First-principles data

| compound | symmetry | case | functional | remark | result |
|---|---|---|---|---|---|
| Mg4Cu8Ge4Te15Se | No. 8 | - | HSEsol | - | volume per atom 27.3 Å³ per atom |
| Ag8Cd4HfSi3Te8Se8 | C2 | - | G0W0 with spin-orbit coupling | - | calculated Eg 1.46 eV |
| barium lanthanum copper telluride BaLaCuTe3 | No. 62 | - | HSE06 | - | calculated Eg 1.41 eV |
| yttrium copper telluride Y2CuTe | No. 63 | (010) surface plane | the study of adsorption in HSE06+D4 (starting from r²SCAN's structures) | - | energy of adsorption of CO from the D4-corrected HSE06 hybrid functional -0.77 eV |
| lanthanum rhodium telluride La4RhTe3 | No. 13 | - | r²SCAN+rVV10 | - | B0 52 GPa |
| Ta-Nb-V-Ni compound TaNbV2Ni2 | No. 38 | - | r2SCAN | - | B0 216 GPa |
| Lu4AlN3 | P63/mmc | - | r2SCAN | - | B0 134 GPa |
| silver mercury tin sulfide Ag2HgSnS4 | No. 121 | - | HSE06+D3 | - | net magnetization 0.00 Bohr magnetons per atom |
| YInP2O8 | No. 119 | - | HSE06 | - | calculated direct band gap 5.32 eV; calculated band gap with SOC 5.32 eV; D_calc 4.73 g cm⁻³; energy above the convex hull of competing phases 38 meV atom⁻¹ |
| L12 Ru3Nb | No. 221 | (111) surface plane | r2SCAN | - | adsorption energy of H2O calculated with the r²SCAN functional -0.71 eV; adsorption energy of NH3 calculated with the r²SCAN functional -1.02 eV; E_ads(H2O) − E_ads(NH3) (r2SCAN) 0.31 eV |
| Hf2Ta2C3 | R-3m | (10-17) surface | r2SCAN | on (10−17), next to Ta | r2SCAN E_act for H2_ads dissociation 0.03 eV; ETS for H2 dissociation in r2SCAN -0.21 eV; H2 dissociated-state energy with the fragments next to each other (r2SCAN meta-GGA) -2.69 eV |
| Sc-Zn-Ga compound Sc3ZnGa2 | No. 164 | (01-12) surface plane | r2SCAN | - | electron work function 3.84 eV |
| titanium germanide TiGe | No. 62 | - | r2SCAN | - | formation energy of the most stable exchange antisite pair 4.43 eV |
| SnHgCu2Se2S2 | No. 5 | - | r²SCAN+rVV10 | - | rigidity modulus 22 GPa; elastic modulus (E) 60 GPa |
| lithium gallium tin selenide LiGaSnSe4 | No. 82 | - | an optimally tuned hybrid (PBE-based, with a spin-orbit correction) | - | calculated Eg^dir − Eg (optimally tuned hybrid) 0.00 eV |
| Rb4SiS4 | No. 137 | neutral silicon vacancy (V_Si), Si-rich | r²SCAN+rVV10 | - | defect formation enthalpy ΔHf 5.10 eV |
| copper magnesium oxide Cu2MgO4 | No. 141 | - | r2SCAN | - | net magnetization 0.00 Bohr magnetons per atom |
| Ba2Mg(AsO4)2 | P21/c | - | SCAN | - | D_calc 4.69 g cm⁻³ |
| scandium iron boride ScFeB4 | No. 55 | interstitial carbon atom (C_i) | r2SCAN | - | volume change on inserting one C atom 11.4 Å^3; change in total magnetization of the cell upon insertion of one C atom 0.71 μB |
| Co4GeB | No. 62 | - | r2SCAN | - | volume per atom 10.3 Å³ per atom |
| YAgTe2 | P-421m | - | r²SCAN+rVV10 | - | formation enthalpy -1.08 eV atom⁻¹ |
| cubic InP | No. 216 | interstitial phosphorus (P_i) | the study of a defect in DD-RSH-CAM (with r²SCAN+rVV10's lattice and size correction) | - | donor level below the CBM (DD-RSH-CAM) 0.53 eV; acceptor charge transition level (CTL) of the defect above EV in DD-RSH-CAM 1.45 eV; deepest defect level from the nearest band edge (DD-RSH-CAM) 0.53 eV |
| ilmenite-type ZnSiO3 | No. 148 | - | r2SCAN | - | net magnetization 0.00 Bohr magnetons per atom |
| calcium selenide Ca4Se3 | No. 166 | - | optB86b-vdW | - | barrier height for layer gliding 4.91 meV Å⁻²; energy barrier for interlayer sliding at the more resistant gap if two exist 4.91 meV Å⁻² |